Computed values

DFT-PBEsol run on LaScIn2O6 [R-3] finished: conduction-band effective mass = 0.40 mₑ